Computed values

Within PET-MAD-S 1.6 (machine-learned potential), CdN2Zr in R-3m, rhombohedral is found to have a ΔHf of -1.0 eV per atom.